Relaxed structures from a DFT study of interstitial N at the Si core of the basal 30° Shockley partial in SiC (P63mc)

They can include metastable forms and reference structures, such as a clean host or a free molecule. Learned potentials proposed many of the starting structures, and made any amorphous part.

The defect in the perfect supercell (C448NSi448, charge +1), relaxed in r2SCAN:
897
Lattice="18.6574 -20.1532 -1.5388 18.6574 20.1532 1.5388 0 0 12.3107" pbc="T T T"
Si 18.632 -20.121 -1.535
C 5.445 -3.174 -0.067
Si 17.76 -17.621 0.009
C 17.766 -15.732 0.005
Si 15.988 -15.11 0.005
Si 21.322 -15.111 0.003
C 15.991 -13.224 0.002
C 21.322 -13.225 0.002
Si 14.214 -12.594 0
Si 19.545 -12.593 0.003
Si 24.876 -12.594 0.001
C 14.215 -10.7 -0.002
C 19.546 -10.7 0.001
C 24.876 -10.7 0.001
Si 10.663 -10.08 -0.004
Si 15.992 -10.076 -0.001
Si 21.323 -10.076 0.001
Si 26.653 -10.077 0.001
C 10.664 -8.19 -0.006
C 15.993 -8.188 -0.002
C 21.323 -8.188 0.001
C 26.653 -8.189 0.002
Si 7.123 -7.573 -0.014
Si 12.442 -7.559 -0.004
Si 17.77 -7.557 -0.001
Si 23.099 -7.557 0.001
Si 28.428 -7.558 0.002
C 7.134 -5.679 -0.021
C 12.441 -5.664 -0.005
C 17.77 -5.663 -0.001
C 23.099 -5.663 0.001
C 28.429 -5.663 0.004
Si 5.373 -5.068 -0.038
Si 10.668 -5.041 -0.008
Si 15.994 -5.039 -0.003
Si 21.322 -5.039 0
Si 26.651 -5.04 0.003
Si 31.979 -5.04 0.005
C 10.667 -3.152 -0.007
C 15.993 -3.151 -0.003
C 21.322 -3.151 0
C 26.651 -3.151 0.003
C 31.98 -3.151 0.008
Si 8.896 -2.519 -0.011
Si 14.219 -2.52 -0.004
Si 19.546 -2.52 -0.001
Si 24.874 -2.52 0.001
Si 30.201 -2.519 0.005
C 3.565 -0.672 0.004
C 8.887 -0.624 -0.005
C 14.216 -0.625 -0.004
C 19.545 -0.626 -0.002
C 24.875 -0.626 0.001
C 30.203 -0.625 0.005
C 35.529 -0.622 0.01
Si 21.322 -0.003 -0.001
Si 26.65 -0.002 0.002
Si 31.977 0.001 0.007
Si 20.432 -17.63 1.544
C 15.102 -15.736 1.544
C 20.434 -15.737 1.541
Si 18.655 -15.11 1.544
C 13.326 -13.226 1.539
C 18.657 -13.224 1.542
C 23.987 -13.225 1.54
Si 16.879 -12.593 1.541
Si 22.211 -12.593 1.541
C 11.55 -10.702 1.535
C 16.88 -10.699 1.539
C 22.211 -10.7 1.54
Si 13.328 -10.077 1.536
Si 18.657 -10.075 1.539
Si 23.988 -10.076 1.54
C 7.999 -8.193 1.532
C 13.328 -8.188 1.535
C 18.658 -8.188 1.538
C 23.988 -8.188 1.54
C 29.318 -8.189 1.541
Si 9.778 -7.56 1.532
Si 15.105 -7.557 1.536
Si 20.434 -7.557 1.539
Si 25.764 -7.557 1.541
C 9.775 -5.664 1.531
C 15.105 -5.663 1.536
C 20.434 -5.663 1.539
C 25.764 -5.663 1.541
C 31.094 -5.663 1.544
Si 8.003 -5.042 1.527
Si 13.33 -5.039 1.534
Si 18.658 -5.039 1.538
Si 23.987 -5.039 1.54
Si 29.315 -5.039 1.543
C 7.995 -3.15 1.531
C 13.329 -3.151 1.534
C 18.658 -3.151 1.537
C 23.987 -3.151 1.54
C 29.315 -3.151 1.544
Si 6.226 -2.506 1.519
Si 11.555 -2.519 1.533
Si 16.882 -2.52 1.536
Si 22.21 -2.52 1.539
Si 27.538 -2.52 1.542
Si 32.859 -2.517 1.547
C 6.217 -0.616 1.542
C 11.551 -0.625 1.534
C 16.881 -0.625 1.536
C 22.21 -0.626 1.538
C 27.539 -0.626 1.541
C 32.865 -0.623 1.547
Si 8.003 0.004 1.535
Si 13.33 -0.001 1.535
Si 18.658 -0.003 1.537
Si 23.986 -0.003 1.539
Si 29.314 -0.001 1.543
C 2.664 1.862 1.543
C 7.998 1.891 1.538
C 13.327 1.888 1.536
C 18.657 1.886 1.537
C 23.987 1.886 1.538
C 29.317 1.887 1.542
C 34.645 1.892 1.547
Si 4.438 2.518 1.54
Si 9.777 2.522 1.536
Si 15.105 2.518 1.536
Si 20.434 2.515 1.537
Si 25.764 2.516 1.54
Si 31.092 2.52 1.544
C 4.44 4.412 1.54
C 9.773 4.415 1.538
C 15.103 4.412 1.537
C 20.434 4.41 1.536
C 25.765 4.411 1.538
C 31.095 4.414 1.542
Si 7.998 5.042 1.538
Si 13.327 5.037 1.537
Si 18.657 5.032 1.536
Si 23.988 5.031 1.536
Si 29.317 5.036 1.54
C 7.996 6.928 1.539
C 13.326 6.926 1.538
C 18.656 6.922 1.536
C 23.989 6.921 1.534
C 29.319 6.925 1.538
Si 16.877 7.549 1.537
Si 22.212 7.546 1.534
Si 11.549 7.557 1.539
Si 27.543 7.553 1.535
C 16.875 9.443 1.538
C 22.213 9.443 1.531
C 27.543 9.449 1.533
C 11.549 9.452 1.54
Si 13.325 10.074 1.539
Si 18.649 10.055 1.534
Si 23.994 10.054 1.526
C 18.644 11.941 1.534
C 24.001 11.943 1.517
C 13.325 11.964 1.541
Si 20.419 12.528 1.498
Si 15.1 12.593 1.54
C 20.409 14.407 1.459
C 15.101 14.49 1.544
Si 18.656 15.1 1.544
Si 18.62 -20.109 1.576
C 18.645 -18.239 1.558
C 0.82 -0.555 1.566
Si 2.655 -0.048 1.563
Si 34.636 0.007 1.551
C 18.7 17.006 1.592
Si 16.875 17.637 1.557
C 21.581 16.634 2.642
C 5.269 -3.137 3.039
C 23.155 14.43 3.045
Si 21.344 14.85 2.986
Si 17.759 -17.616 3.095
C 17.765 -15.728 3.087
Si 15.988 -15.109 3.084
Si 21.321 -15.109 3.082
C 15.99 -13.223 3.08
C 21.321 -13.224 3.08
Si 14.214 -12.593 3.078
Si 19.545 -12.591 3.081
Si 24.876 -12.593 3.079
C 14.215 -10.7 3.076
C 19.546 -10.699 3.079
C 24.876 -10.7 3.079
Si 10.663 -10.079 3.073
Si 15.992 -10.075 3.077
Si 21.323 -10.075 3.079
Si 26.653 -10.076 3.079
C 10.663 -8.189 3.072
C 15.993 -8.188 3.076
C 21.323 -8.188 3.078
C 26.653 -8.188 3.079
Si 7.111 -7.561 3.068
Si 12.441 -7.558 3.073
Si 17.77 -7.557 3.077
Si 23.099 -7.557 3.079
Si 28.428 -7.558 3.08
C 7.1 -5.657 3.064
C 12.439 -5.663 3.073
C 17.77 -5.662 3.076
C 23.099 -5.663 3.079
C 28.429 -5.663 3.082
Si 5.321 -5.045 3.062
Si 10.665 -5.039 3.07
Si 15.994 -5.039 3.075
Si 21.323 -5.039 3.078
Si 26.651 -5.039 3.08
Si 31.978 -5.039 3.083
C 10.662 -3.15 3.07
C 15.993 -3.151 3.074
C 21.323 -3.151 3.077
C 26.651 -3.151 3.081
C 31.977 -3.149 3.087
Si 8.89 -2.517 3.067
Si 14.219 -2.519 3.073
Si 19.546 -2.52 3.076
Si 24.874 -2.52 3.079
Si 30.199 -2.519 3.084
C 8.886 -0.624 3.073
C 14.216 -0.625 3.074
C 19.546 -0.626 3.076
C 24.875 -0.626 3.078
C 30.202 -0.624 3.083
C 35.514 -0.616 3.1
C 3.577 -0.536 3.148
Si 5.353 0.04 3.092
Si 10.666 0.001 3.073
Si 15.994 -0.002 3.075
Si 21.322 -0.003 3.077
Si 26.65 -0.002 3.08
Si 31.975 0.002 3.086
C 5.34 1.912 3.081
C 10.662 1.889 3.075
C 15.992 1.887 3.075
C 21.322 1.886 3.076
C 26.652 1.886 3.079
C 31.981 1.889 3.084
Si 7.116 2.533 3.077
Si 12.44 2.519 3.075
Si 17.769 2.516 3.076
Si 23.099 2.515 3.077
Si 28.428 2.518 3.08
Si 33.755 2.524 3.087
C 7.111 4.422 3.078
C 12.438 4.414 3.076
C 17.768 4.411 3.075
C 23.099 4.41 3.076
C 28.43 4.412 3.079
Si 5.331 5.042 3.078
Si 10.662 5.039 3.077
Si 15.991 5.034 3.076
Si 21.322 5.031 3.075
Si 26.653 5.034 3.077
Si 31.982 5.039 3.081
C 10.661 6.927 3.078
C 15.99 6.923 3.077
C 21.322 6.921 3.073
C 26.654 6.923 3.075
Si 19.545 7.548 3.075
Si 24.878 7.549 3.073
Si 8.884 7.559 3.078
Si 14.213 7.555 3.077
Si 30.207 7.557 3.076
C 19.545 9.445 3.074
C 24.879 9.444 3.071
C 8.884 9.453 3.079
C 14.213 9.451 3.078
Si 10.66 10.076 3.079
Si 15.989 10.071 3.077
Si 21.323 10.058 3.071
Si 26.656 10.069 3.072
C 15.99 11.962 3.078
C 21.325 11.958 3.062
Si 23.129 12.539 3.061
Si 12.435 12.595 3.08
Si 17.764 12.585 3.076
C 17.767 14.487 3.078
Si 15.984 15.113 3.083
C 15.984 17.006 3.093
Si 19.35 17.751 3.196
Si 3.559 -2.372 3.265
N 21.056 17.493 3.508
Si 18.646 -20.142 4.636
C 18.652 -18.256 4.63
Si 20.426 -17.614 4.632
C 15.101 -15.735 4.623
C 20.43 -15.727 4.625
Si 18.653 -15.104 4.625
C 13.326 -13.226 4.617
C 18.656 -13.22 4.621
C 23.988 -13.224 4.619
Si 16.879 -12.591 4.619
Si 22.211 -12.592 4.619
C 11.551 -10.701 4.612
C 16.88 -10.698 4.616
C 22.211 -10.699 4.618
Si 13.328 -10.077 4.614
Si 18.657 -10.075 4.617
Si 23.988 -10.076 4.618
C 7.997 -8.189 4.607
C 13.328 -8.188 4.612
C 18.658 -8.187 4.616
C 23.988 -8.188 4.618
C 29.318 -8.189 4.619
Si 9.776 -7.559 4.609
Si 15.105 -7.557 4.614
Si 20.435 -7.557 4.617
Si 25.764 -7.557 4.618
C 9.771 -5.662 4.607
C 15.105 -5.663 4.613
C 20.435 -5.663 4.616
C 25.764 -5.663 4.619
C 31.094 -5.663 4.622
Si 7.996 -5.04 4.604
Si 13.33 -5.039 4.611
Si 18.659 -5.039 4.615
Si 23.987 -5.039 4.618
Si 29.315 -5.039 4.621
C 7.986 -3.15 4.598
C 13.329 -3.15 4.611
C 18.658 -3.151 4.614
C 23.987 -3.151 4.618
C 29.315 -3.151 4.623
Si 6.215 -2.511 4.603
Si 11.555 -2.518 4.608
Si 16.883 -2.52 4.613
Si 22.21 -2.52 4.616
Si 27.537 -2.52 4.62
Si 32.848 -2.517 4.636
C 0.882 -0.606 4.632
C 6.225 -0.619 4.618
C 11.552 -0.624 4.611
C 16.881 -0.625 4.613
C 22.21 -0.626 4.616
C 27.539 -0.625 4.619
C 32.86 -0.622 4.629
Si 8.005 0.004 4.615
Si 13.33 0 4.612
Si 18.658 -0.002 4.614
Si 23.986 -0.003 4.617
Si 29.313 -0.001 4.622
Si 34.63 0.009 4.636
C 2.658 1.918 4.636
C 7.998 1.891 4.615
C 13.327 1.888 4.614
C 18.657 1.886 4.614
C 23.987 1.886 4.616
C 29.316 1.888 4.62
C 34.643 1.895 4.629
Si 4.443 2.535 4.622
Si 9.777 2.522 4.615
Si 15.105 2.518 4.614
Si 20.434 2.515 4.615
Si 25.763 2.516 4.617
Si 31.091 2.521 4.622
C 4.442 4.423 4.62
C 9.773 4.415 4.616
C 15.103 4.412 4.615
C 20.434 4.411 4.614
C 25.765 4.411 4.616
C 31.094 4.414 4.62
Si 7.998 5.043 4.617
Si 13.327 5.037 4.615
Si 18.657 5.033 4.614
Si 23.988 5.032 4.614
Si 29.317 5.037 4.618
C 7.996 6.929 4.618
C 13.326 6.926 4.616
C 18.656 6.923 4.614
C 23.988 6.922 4.613
C 29.319 6.925 4.615
Si 22.211 7.548 4.612
Si 11.549 7.558 4.617
Si 16.879 7.553 4.615
Si 27.543 7.553 4.614
C 16.879 9.45 4.615
C 22.212 9.446 4.61
C 27.543 9.449 4.611
C 11.549 9.452 4.617
Si 13.325 10.075 4.617
Si 18.655 10.067 4.614
Si 23.992 10.058 4.613
C 23.994 11.947 4.613
C 13.325 11.964 4.619
C 18.655 11.962 4.614
Si 15.1 12.594 4.619
Si 20.428 12.579 4.613
C 15.101 14.491 4.622
C 20.438 14.502 4.585
Si 18.643 15.118 4.614
Si 2.655 0.05 4.662
C 18.576 17.009 4.684
Si 16.817 17.642 4.66
C 10.663 -8.189 6.148
Si 7.11 -7.56 6.145
C 7.107 -5.663 6.143
C 12.44 -5.663 6.149
Si 5.334 -5.04 6.141
Si 10.665 -5.04 6.146
C 10.662 -3.15 6.143
C 5.328 -3.146 6.142
Si 8.888 -2.517 6.141
Si 14.22 -2.519 6.149
C 8.889 -0.624 6.15
Si 21.323 10.067 6.148
Si 26.656 10.072 6.149
C 21.323 11.962 6.145
Si 23.1 12.588 6.144
C 23.097 14.49 6.138
Si 21.328 15.121 6.14
Si 17.763 -17.627 6.167
C 17.766 -15.734 6.163
Si 15.989 -15.111 6.161
Si 21.322 -15.108 6.162
C 15.991 -13.224 6.158
C 21.322 -13.223 6.159
Si 14.214 -12.594 6.156
Si 19.545 -12.59 6.159
Si 24.877 -12.593 6.157
C 14.216 -10.7 6.153
C 19.546 -10.698 6.157
C 24.876 -10.7 6.157
Si 10.664 -10.079 6.15
Si 15.992 -10.075 6.155
Si 21.323 -10.075 6.157
Si 26.653 -10.076 6.157
C 15.993 -8.188 6.153
C 21.323 -8.188 6.156
C 26.652 -8.188 6.157
Si 12.441 -7.558 6.15
Si 17.77 -7.557 6.154
Si 23.099 -7.557 6.157
Si 28.428 -7.558 6.158
C 17.77 -5.663 6.154
C 23.099 -5.663 6.157
C 28.429 -5.663 6.16
Si 15.995 -5.039 6.152
Si 21.323 -5.039 6.155
Si 26.651 -5.039 6.158
Si 31.977 -5.04 6.163
C 15.995 -3.151 6.151
C 21.322 -3.151 6.155
C 26.651 -3.151 6.159
C 31.971 -3.151 6.171
Si 3.553 -2.508 6.19
Si 19.546 -2.52 6.154
Si 24.874 -2.52 6.157
Si 30.196 -2.519 6.165
C 3.553 -0.614 6.177
C 14.217 -0.625 6.151
C 19.546 -0.626 6.153
C 24.875 -0.626 6.156
C 30.201 -0.625 6.162
C 35.53 -0.62 6.169
Si 5.334 0.009 6.16
Si 10.667 0.001 6.15
Si 15.994 -0.002 6.152
Si 21.322 -0.003 6.154
Si 26.65 -0.002 6.158
Si 31.974 0.002 6.166
C 5.331 1.894 6.157
C 10.663 1.889 6.153
C 15.992 1.887 6.153
C 21.322 1.886 6.154
C 26.652 1.886 6.157
C 31.979 1.89 6.163
Si 7.11 2.525 6.155
Si 12.441 2.52 6.153
Si 17.769 2.517 6.153
Si 23.099 2.515 6.154
Si 28.427 2.518 6.158
Si 33.754 2.525 6.166
C 7.108 4.417 6.155
C 12.438 4.414 6.154
C 17.768 4.412 6.153
C 23.099 4.411 6.153
C 28.43 4.412 6.157
Si 5.332 5.044 6.158
Si 10.662 5.039 6.155
Si 15.992 5.035 6.153
Si 21.322 5.032 6.153
Si 26.653 5.034 6.155
Si 31.981 5.04 6.159
C 10.661 6.927 6.155
C 15.991 6.925 6.154
C 21.322 6.922 6.151
C 26.654 6.923 6.152
Si 24.878 7.55 6.152
Si 8.884 7.559 6.157
Si 14.214 7.556 6.155
Si 19.545 7.552 6.152
Si 30.207 7.557 6.154
C 19.546 9.449 6.152
C 24.879 9.445 6.15
C 8.884 9.453 6.157
C 14.214 9.452 6.156
Si 10.66 10.076 6.157
Si 15.99 10.073 6.155
C 15.991 11.964 6.156
Si 12.436 12.595 6.158
Si 17.764 12.593 6.156
C 17.768 14.491 6.156
Si 15.982 15.113 6.164
C 15.959 17.002 6.188
C 21.306 17.017 6.215
Si 19.517 17.652 6.198
Si 18.652 -20.148 7.708
C 18.655 -18.262 7.705
Si 20.432 -17.629 7.705
C 15.101 -15.737 7.7
C 20.433 -15.737 7.701
Si 18.655 -15.109 7.7
C 13.326 -13.226 7.695
C 18.657 -13.223 7.697
C 23.988 -13.226 7.696
Si 16.88 -12.592 7.696
Si 22.211 -12.593 7.698
C 11.551 -10.702 7.689
C 16.881 -10.699 7.694
C 22.211 -10.7 7.696
Si 13.328 -10.077 7.691
Si 18.658 -10.075 7.695
Si 23.988 -10.076 7.696
C 7.999 -8.191 7.683
C 13.329 -8.189 7.689
C 18.658 -8.188 7.694
C 23.988 -8.188 7.696
C 29.317 -8.189 7.696
Si 9.777 -7.56 7.686
Si 15.106 -7.557 7.691
Si 20.435 -7.557 7.695
Si 25.764 -7.557 7.696
C 9.777 -5.664 7.684
C 15.106 -5.663 7.69
C 20.435 -5.663 7.694
C 25.764 -5.663 7.697
C 31.093 -5.664 7.701
Si 8.004 -5.041 7.68
Si 13.332 -5.039 7.687
Si 18.658 -5.039 7.693
Si 23.987 -5.039 7.696
Si 29.315 -5.04 7.699
C 8.005 -3.151 7.679
C 13.332 -3.151 7.686
C 18.658 -3.151 7.692
C 23.987 -3.151 7.696
C 29.314 -3.151 7.703
Si 6.234 -2.517 7.675
Si 11.56 -2.519 7.682
Si 16.882 -2.52 7.691
Si 22.21 -2.52 7.694
Si 27.537 -2.52 7.699
Si 32.864 -2.518 7.707
C 0.886 -0.621 7.71
C 6.224 -0.623 7.691
C 11.554 -0.624 7.688
C 16.881 -0.625 7.691
C 22.21 -0.626 7.693
C 27.538 -0.626 7.697
C 32.868 -0.624 7.704
Si 2.662 0.011 7.71
Si 8.003 0.003 7.689
Si 13.331 0 7.689
Si 18.658 -0.003 7.692
Si 23.986 -0.003 7.694
Si 29.313 -0.001 7.7
Si 34.641 0.004 7.707
C 2.662 1.895 7.704
C 7.998 1.89 7.692
C 13.328 1.888 7.691
C 18.657 1.886 7.692
C 23.987 1.886 7.694
C 29.316 1.888 7.698
C 34.645 1.891 7.704
Si 4.442 2.526 7.698
Si 9.776 2.521 7.692
Si 15.105 2.518 7.692
Si 20.434 2.515 7.692
Si 25.763 2.516 7.695
Si 31.09 2.521 7.7
C 4.441 4.417 7.696
C 9.773 4.415 7.693
C 15.103 4.413 7.692
C 20.433 4.411 7.691
C 25.764 4.411 7.693
C 31.094 4.415 7.698
Si 7.997 5.04 7.694
Si 13.327 5.037 7.693
Si 18.657 5.034 7.691
Si 23.987 5.032 7.692
Si 29.317 5.037 7.695
C 7.996 6.928 7.695
C 13.326 6.926 7.693
C 18.657 6.924 7.691
C 23.988 6.922 7.69
C 29.319 6.926 7.693
Si 11.549 7.557 7.694
Si 16.879 7.554 7.692
Si 22.212 7.55 7.689
Si 27.543 7.554 7.691
C 22.212 9.447 7.685
C 11.549 9.452 7.695
C 16.88 9.451 7.693
C 27.544 9.45 7.687
Si 13.325 10.075 7.695
Si 18.656 10.071 7.691
Si 23.99 10.069 7.686
C 13.325 11.964 7.696
C 18.657 11.963 7.691
C 23.989 11.962 7.682
Si 15.1 12.593 7.697
Si 20.432 12.591 7.683
C 15.1 14.489 7.702
C 20.432 14.491 7.672
Si 18.651 15.114 7.697
C 18.642 17.005 7.722
Si 16.863 17.638 7.716
Si 17.762 -17.622 9.238
C 17.766 -15.732 9.237
Si 15.988 -15.11 9.237
Si 21.322 -15.113 9.238
C 15.991 -13.224 9.235
C 21.322 -13.226 9.236
Si 14.214 -12.594 9.233
Si 19.546 -12.593 9.236
Si 24.876 -12.594 9.235
C 14.215 -10.7 9.231
C 19.546 -10.7 9.234
C 24.876 -10.701 9.235
Si 10.664 -10.08 9.227
Si 15.993 -10.076 9.232
Si 21.323 -10.075 9.235
Si 26.652 -10.077 9.234
C 10.665 -8.191 9.224
C 15.993 -8.188 9.231
C 21.323 -8.188 9.234
C 26.652 -8.189 9.235
Si 7.114 -7.564 9.221
Si 12.443 -7.559 9.227
Si 17.77 -7.557 9.232
Si 23.099 -7.557 9.234
Si 28.428 -7.558 9.236
C 7.115 -5.667 9.219
C 12.445 -5.664 9.226
C 17.77 -5.663 9.232
C 23.099 -5.663 9.234
C 28.428 -5.664 9.237
Si 5.342 -5.045 9.211
Si 10.673 -5.041 9.221
Si 15.994 -5.039 9.23
Si 21.322 -5.039 9.233
Si 26.651 -5.04 9.236
Si 31.98 -5.04 9.239
C 5.345 -3.152 9.209
C 10.678 -3.152 9.218
C 15.993 -3.151 9.229
C 21.322 -3.151 9.233
C 26.65 -3.151 9.237
C 31.983 -3.151 9.245
Si 3.568 -2.517 9.189
Si 8.912 -2.518 9.21
Si 14.219 -2.52 9.227
Si 19.546 -2.52 9.232
Si 24.874 -2.52 9.235
Si 30.202 -2.519 9.241
C 3.557 -0.626 9.24
C 8.892 -0.624 9.225
C 14.216 -0.625 9.229
C 19.545 -0.626 9.231
C 24.874 -0.626 9.234
C 30.203 -0.625 9.238
C 35.536 -0.623 9.246
Si 5.338 0.004 9.23
Si 10.669 0.002 9.227
Si 15.994 -0.002 9.23
Si 21.322 -0.003 9.232
Si 26.65 -0.002 9.235
Si 31.977 0.001 9.241
C 5.331 1.889 9.234
C 10.663 1.889 9.23
C 15.992 1.887 9.23
C 21.322 1.886 9.232
C 26.651 1.886 9.234
C 31.98 1.889 9.239
Si 7.11 2.522 9.232
Si 12.441 2.52 9.23
Si 17.769 2.517 9.231
Si 23.099 2.515 9.232
Si 28.427 2.518 9.236
Si 33.755 2.523 9.241
C 7.107 4.415 9.233
C 12.438 4.414 9.231
C 17.768 4.412 9.23
C 23.099 4.41 9.231
C 28.429 4.413 9.234
Si 5.331 5.041 9.235
Si 10.662 5.039 9.232
Si 15.992 5.035 9.231
Si 21.322 5.032 9.229
Si 26.653 5.034 9.232
Si 31.981 5.039 9.236
C 10.661 6.927 9.233
C 15.991 6.925 9.231
C 21.322 6.921 9.227
C 26.654 6.924 9.229
Si 8.884 7.558 9.234
Si 14.214 7.556 9.232
Si 19.545 7.551 9.229
Si 24.878 7.551 9.227
Si 30.207 7.557 9.231
C 19.546 9.448 9.229
C 24.879 9.448 9.223
C 8.884 9.452 9.234
C 14.214 9.451 9.233
Si 10.66 10.076 9.234
Si 15.99 10.072 9.232
Si 21.323 10.066 9.223
Si 26.656 10.071 9.225
C 15.991 11.963 9.234
C 21.324 11.958 9.218
Si 12.435 12.594 9.236
Si 17.765 12.592 9.232
Si 23.101 12.589 9.22
C 17.767 14.49 9.236
C 23.1 14.488 9.216
Si 15.986 15.113 9.24
Si 21.323 15.106 9.212
C 21.316 16.997 9.231
C 15.986 17.003 9.252
Si 19.538 17.638 9.254
C 8.039 -3.156 10.742
Si 6.289 -2.518 10.719
C 20.431 14.474 10.742
C 18.649 -18.247 10.776
Si 20.434 -17.635 10.782
C 15.102 -15.737 10.777
C 20.434 -15.741 10.777
Si 18.656 -15.111 10.776
C 13.326 -13.226 10.772
C 18.657 -13.225 10.775
C 23.988 -13.227 10.774
Si 16.88 -12.593 10.774
Si 22.211 -12.593 10.774
C 11.55 -10.702 10.768
C 16.881 -10.7 10.772
C 22.211 -10.7 10.773
Si 13.328 -10.077 10.769
Si 18.658 -10.075 10.773
Si 23.988 -10.076 10.773
C 8.003 -8.196 10.758
C 13.328 -8.189 10.768
C 18.657 -8.188 10.771
C 23.987 -8.188 10.773
C 29.318 -8.189 10.774
Si 9.782 -7.563 10.762
Si 15.106 -7.557 10.769
Si 20.434 -7.557 10.772
Si 25.764 -7.557 10.774
C 9.786 -5.668 10.76
C 15.106 -5.663 10.769
C 20.434 -5.663 10.772
C 25.764 -5.663 10.774
C 31.094 -5.664 10.777
Si 8.018 -5.046 10.751
Si 13.331 -5.04 10.767
Si 18.658 -5.039 10.771
Si 23.987 -5.039 10.773
Si 29.315 -5.04 10.776
C 13.33 -3.151 10.767
C 18.658 -3.151 10.77
C 23.986 -3.151 10.773
C 29.315 -3.151 10.778
Si 11.557 -2.519 10.764
Si 16.882 -2.52 10.769
Si 22.21 -2.52 10.772
Si 27.538 -2.52 10.775
Si 32.869 -2.518 10.784
C 0.888 -0.619 10.793
C 6.23 -0.626 10.764
C 11.552 -0.625 10.767
C 16.881 -0.625 10.769
C 22.21 -0.626 10.771
C 27.539 -0.626 10.774
C 32.868 -0.624 10.779
Si 2.666 -0.001 10.78
Si 8.008 0.004 10.765
Si 13.33 -0.001 10.768
Si 18.658 -0.003 10.77
Si 23.986 -0.003 10.772
Si 29.314 -0.001 10.776
Si 34.639 0.003 10.78
C 2.667 1.883 10.782
C 7.998 1.89 10.77
C 13.327 1.887 10.769
C 18.657 1.886 10.77
C 23.987 1.886 10.771
C 29.316 1.887 10.775
C 34.646 1.891 10.78
Si 4.443 2.521 10.773
Si 9.777 2.522 10.769
Si 15.105 2.518 10.769
Si 20.434 2.515 10.77
Si 25.763 2.516 10.773
Si 31.091 2.52 10.777
C 4.441 4.413 10.774
C 9.773 4.415 10.771
C 15.103 4.412 10.769
C 20.433 4.41 10.769
C 25.765 4.411 10.771
C 31.094 4.414 10.775
Si 7.997 5.039 10.772
Si 13.327 5.037 10.77
Si 18.657 5.033 10.769
Si 23.988 5.031 10.769
Si 29.317 5.036 10.773
C 7.996 6.926 10.773
C 13.326 6.926 10.771
C 18.656 6.922 10.768
C 23.989 6.92 10.766
C 29.319 6.925 10.77
Si 22.213 7.546 10.764
Si 11.549 7.557 10.772
Si 16.879 7.553 10.77
Si 27.543 7.553 10.768
C 16.879 9.449 10.771
C 22.215 9.441 10.759
C 27.544 9.448 10.764
C 11.549 9.452 10.773
Si 13.325 10.074 10.772
Si 18.655 10.067 10.768
Si 23.991 10.065 10.761
C 13.325 11.964 10.774
C 18.655 11.959 10.769
C 23.992 11.957 10.757
Si 15.1 12.593 10.773
Si 20.432 12.578 10.753
C 15.102 14.489 10.778
Si 18.655 15.11 10.773
C 18.659 17.002 10.798
Si 16.877 17.636 10.787
Si 3.725 -2.535 12.086
C 21.326 16.976 12.235
Si 5.342 0.002 12.309
Si 10.666 0 12.306
Si 15.994 -0.002 12.308
C 5.33 1.885 12.311
C 10.663 1.888 12.308
C 15.992 1.887 12.308
C 21.322 1.886 12.309
C 26.652 1.886 12.312
C 31.981 1.889 12.316
Si 7.11 2.521 12.31
Si 12.441 2.519 12.308
Si 17.769 2.516 12.308
Si 23.099 2.515 12.31
Si 28.428 2.518 12.313
Si 33.755 2.523 12.317
C 7.107 4.414 12.311
C 12.438 4.414 12.309
C 17.768 4.411 12.308
C 23.099 4.41 12.308
C 28.43 4.412 12.312
Si 5.33 5.039 12.312
Si 10.662 5.039 12.309
Si 15.991 5.034 12.308
Si 21.322 5.031 12.307
Si 26.653 5.033 12.31
Si 31.982 5.039 12.314
C 10.661 6.927 12.31
C 15.99 6.923 12.308
C 21.323 6.921 12.305
C 26.655 6.922 12.307
Si 19.544 7.547 12.306
Si 24.878 7.548 12.304
Si 8.884 7.559 12.311
Si 14.214 7.555 12.31
Si 30.207 7.556 12.309
C 19.545 9.443 12.306
C 24.88 9.442 12.299
C 8.884 9.453 12.312
C 14.213 9.451 12.311
Si 10.66 10.076 12.312
Si 15.989 10.071 12.309
Si 21.326 10.051 12.296
Si 26.658 10.067 12.301
C 21.329 11.938 12.285
C 15.989 11.963 12.311
Si 12.435 12.594 12.313
Si 17.764 12.588 12.308
Si 23.105 12.575 12.293
C 17.768 14.491 12.315
C 23.107 14.477 12.29
Si 15.988 15.111 12.317
Si 21.327 15.079 12.264
C 15.999 17.001 12.329
Si 19.556 17.644 12.329
